Compound  Symmetry  Case  Theory  Remark  Result
amorphous 2:1:1 indium-gallium-zinc oxide  -  O atom (bonded to 2 In, 1 Ga and 1 Zn; 3.87 Å from the defect) at an O vacancy holding one H (charge -1; as H on metal; the missing O was bonded to 2 In and 1 Ga; nearest metals Ga at 1.5 Å, In at 1.7 Å, In at 2.3 Å, Ga at 3.8 Å and In at 3.9 Å)  HSE06 on r²SCAN geometries  such values missed their lab check; a learned potential made the glass; metals trap two of the electrons, and in HSE06 such forms are almost never as stable as charge +1  ¹⁷O QCC (C_Q) 2.27 MHz
unsupported (001) nanosheet comprising 6 cationic layers of orthorhombic Pca21-HfO<sub>2</sub>  -  polar axis c, 1×2 cell, with 2 × (OH⁻ added on the positive face and H⁺ added on the negative face), doped with 1 Y for Hf and 1 interstitial H per 52 Å² cell, dopants in the outermost cation layer at the polarization's positive face  LDA on r²SCAN+rVV10 geometries  not checked against measurements  solution energy (taking up bixbyite Y2O3 and H2O and giving off monoclinic HfO2) -1.441 eV per Y
O interstitial in an amorphous In-Zn mixed oxide (In:Zn = 1:3 by moles of metal)  -  at a site where it rests at charge 0 as a peroxide ion, with O bonded to Zn at 1.94 Å, In at 2.17 Å, and O bonded to Zn at 1.98 Å, In at 2.24 Å, In at 2.63 Å  HSE06 (relaxed in HSE06)  a learned potential made the glass; not checked against measurements, and a related check on crystals missed; one site in one model; includes a lasting rearrangement of the glass  (-/2-) charge transition level below the CBM 1.08 eV; (0/2-) charge transition level above the VBM 1.53 eV; (-/2-) charge transition level above the VBM 1.09 eV
amorphous 4:1:1 indium-gallium-zinc oxide  -  O atom (bonded to 2 In and 2 Ga; 3.63 Å from the defect) at interstitial H (charge +1; as a hydroxyl; nearest metals Zn at 2.2 Å, Zn at 2.3 Å, In at 2.7 Å, In at 2.7 Å and In at 2.8 Å)  r2SCAN meta-GGA  such values missed their lab check; a learned potential made the glass; includes a lasting rearrangement of the glass  ¹⁷O QCC (C_Q) 3.81 MHz; η<sub>Q</sub> 0.49
4H-carborundum  P6<sub>3</sub>mc  magnesium replacing silicon, k configuration on the Si sublattice, M(q = +1) = 3 μ_B, M(q = 0) = 2 μ_B  HSE06 hybrid DFT  -  (+/0) charge transition level above the VBM 0.32 eV; (+/0) charge transition level below the CBM 2.82 eV
bulk Ir  Fm-3m  etch reaction Ir(s) + 2 HCl(g) + CO(g) → IrCl2(CO)(g) + H2(g)  r²SCAN+rVV10  -  overall reaction energy, normalised to the number of atoms removed 1.22 eV
p(2×2) asymmetric-dimer reconstruction of clean Si(100)  -  O atom (bonded to 2 Si of the surface) of reacted N2O (split into N2 (with no bond to the surface) and O (on Si)), surface coverage 0.85 nm⁻²  r²SCAN ΔSCF on r²SCAN+rVV10 geometries  not checked against measurements; other products may be lower  ΔBE(O 1s) vs. O bonded to N in N<sub>2</sub>O(g) -5.56 eV; initial-state component of the O 1s binding energy shift with respect to O bound to N in gaseous N<sub>2</sub>O -1.86 eV; final-state relaxation contribution to the O 1s chemical shift from oxygen bonded to nitrogen in the free N<sub>2</sub>O molecule -3.70 eV
an O vacancy near the interface of amorphous HfO2 on amorphous InGaZnO4  -  0.0 Å into the amorphous HfO2 from interface 1, total charge +1, reaction: H in the O vacancy → the vacancy + H on a nearby anion  HISS  one path at one site in one model; an end point may not be fully relaxed; may include a change elsewhere in the stack; more than one step, with one saddle converged; the path dips below its start; not checked against measurements  ΔE‡ (forward) 1.45 eV